With PBEsol on r2SCAN geometries, we obtain for a Re dopant on a Si site in ruthenium monosilicide in Pm-3m (remark: not checked against measurements; may not be converged with the cell's size) a solution energy (against bulk Re and bulk Si) of 3.83 eV.